We ran r2SCAN meta-GGA on an O atom (bonded to 1 In, 2 Ga and 1 Zn; to 1 In, 1 Ga and 1 Zn without the defect; 3.26 Å from the defect) at interstitial H (charge -1; as a hydroxyl; nearest metals Ga at 2.4 Å, In at 2.7 Å, Ga at 2.7 Å, In at 2.9 Å and Ga at 3.2 Å) in a-InGaZnO4 (cooling rate 3 K/ps) (remark: not checked against measurements; a learned potential made the glass; it may ionize in a larger cell; metals trap two of the electrons, and in HSE06 such forms are almost never as stable as charge +1; without the cell's charged background, about 0.2 eV higher per unit of positive charge; with the core hole its sign may differ) and found that its initial-state O 1s core-level binding energy shift relative to the O average in the defect-free film is 0.16 eV and its initial-state chemical shift of the O 1s XPS binding energy from the same atom's defect-free value is 0.52 eV. When pseudomorphic Re on Al(110) is calculated with DFT (PBEsol) (remark: the same calculation in r2SCAN+rVV10 missed its lab check on wetting), the wetting energy per atom for monolayer 1 (relative to unstrained bulk metal, negative if wetting is favorable) is 1.36 eV, the formation energy per atom of monolayer 2 relative to the unstrained bulk metal is 0.34 eV, the formation energy per atom of monolayer 3 relative to the unstrained bulk metal is -0.19 eV, the difference in surface energy between the 1 ML-covered and clean substrate, film atoms referenced to the bulk metal is 1.91 J m-2, the binding energy per atom of the first monolayer relative to free atoms (positive = bound) is 7.43 eV and the energy per atom to bury the first monolayer beneath the top substrate layer is -1.35 eV. When one Li atom on free-standing pristine monolayer 1H-MoTe2 is calculated with HSE06+rVV10 on r²SCAN+rVV10 geometries (remark: not checked against measurements), the through-plane migration barrier across the sheet from the landing site is 1.34 eV. We ran r²SCAN on HSE06 geometries on C at an interstitial site (C_i) in sapphire (aluminium oxide) (charge +1, spin 1/2, about C1 symmetry, nucleus: O with 1 C at 1.45 Å and 3 Al at 1.94 to 2.08 Å, 1.45 Å from the atom with the most spin) (remark: this charge is never the stable one; in a test radical the isotropic part was over 25% off the all-electron value) and found that its isotropic ¹⁷O HFCC is -17.2 MHz and its ¹⁷O anisotropic HFCC A_aniso (A∥ = A_iso + 2A_aniso) is -8.58 MHz. We ran RPBE//r²SCAN+rVV10 on the reaction O-H* + O-AlEt2* → (O)2AlEt* + C2H6 (later ligand exchange; following O-H* + AlEt3 → O-AlEt2* + C2H6; the grafted Al is bonded to one O and one OH of the surface) on OH-covered a-SiO2 with 4.1 OH nm⁻² (1.45 nm² slab cell) (remark: r2SCAN+rVV10 missed its lab check on barriers; a higher saddle may lie on the way; one patch of a glass that a learned potential made) and found that its activation energy barrier (E_a) is 0.62 eV and its energy barrier of the reverse surface reaction, from adsorbed products is 1.66 eV. We ran r²SCAN-D4//ωB97X-D3(BJ) on the gas-phase dissociative ionization e⁻ + SiCp → Si⁺ + Cp + 2 e⁻ (remark: not checked against measurements) and found that its 0 K thermochemical threshold energy is 11.35 eV. We ran PBEsol on HSE06 geometries on Al on Si's site next to interstitial Ni in diamond cubic Si (Fd-3m) (charge 0, spin 1/2, about Cs symmetry, nucleus: Si with 4 Si at 2.34 to 2.36 Å, 4.48 Å from the atom with the most spin, mean of 2 alike) (remark: rough, as it's sensitive to the k-mesh; the isotropic part lacks core polarization) and found that its Fermi-contact hyperfine coupling a for silicon-29 is -2.58 MHz and its ²⁹Si dipolar hyperfine coupling T (A∥ = a_iso + 2T) is -2.41 MHz. When H atom transfer from adsorbed AlHCl2 to the Al-terminated RuAl(100) surface, leaving AlCl2* is calculated with harmonic transition-state theory on RPBE//rev-vdW-DF2, the log10 k_fwd (s⁻¹) at 200 °C is 3.1, the log10 k_fwd (s⁻¹) at 300 °C is 5.0, the log10 k_fwd (s⁻¹) at 400 °C is 6.3, the log10 of the reverse rate constant in s⁻¹ at 300 °C, per site at unit coverages is 10.8 and the log10 of the fraction of gas-phase collisions with the surface that lead to reaction at 300 °C is 0.0. When the reaction Si-N + NH3 → Si-NH2 + H-N of one molecule with one Si-N bond in H-containing amorphous SiOCN (11 at.% H, simulated as Si40O40N18C10H14) (for one 1.8 Å Si–N bond chosen for a low-energy transition state, attacked Si bonded to 1 O, 2 N and 1 C, leaving N bonded to 3 Si at 111° and 131° to that bond) is calculated with r²SCAN+rVV10 (remark: not checked against measurements; the glass is a bond-switching model; other bonds change too), the reactant complex energy with respect to the isolated molecule and the empty glass is -0.39 eV. When polar orthorhombic (Pca21) HfO2 with Gd on 12.5% of the cation sites and compensating vacancies on 3.12% of the O sites ((001) layer biaxially strained by -2%, one Hf28Gd4O62 quasirandom cell, no configurational averaging) is calculated with r2SCAN meta-GGA (remark: not checked against measurements), the lattice parameter a is 5.168 Å, the b-axis lattice parameter is 4.976 Å and the cell length c is 5.202 Å. We ran rev-vdW-DF2 on SiH2F adsorbed on Ru(0001) (remark: some starts fell apart, so it may be short-lived) and found that its net Bader charge of the adsorbate is 0.16 e, its change in work function due to adsorption of one adsorbate per 1.02 nm² is 0.09 eV and its upper end of the adsorbate's harmonic vibrational spectrum is 1742 cm-1. When a native Al interstitial (Al_i) in orthorhombic Al2 Ti1 (Cmmm) (Al-Al dumbbell on Al site, roughly along ⟨001⟩, a < b setting) is calculated with RPBE + dilute-defect thermodynamics (remark: not checked against measurements), the effective defect formation energy E_f,eff from the local Arrhenius slope of concentration at 300 °C, stoichiometric compound is 3.65 eV, the apparent defect formation energy at 300 °C, 0.2 at.% excess Al is 3.30 eV and the apparent defect formation energy at 300 °C, 0.2 at.% excess Ti is 4.01 eV.